compound  space group  case  theory  remark  result
monoclinic manganese(II) chloride  C2/m, no. 12  sheared by +3% between the [010] and [100] axes  LDA+U  -  maximum spin magnetic moment on a single atom 4.569 μ_B
monoclinic NbPt3S4Se4  P2/m, no. 10  -  DFT (r2SCAN)  doubtful: it includes the strain energy of another functional's geometry  ΔEf -0.5 eV per atom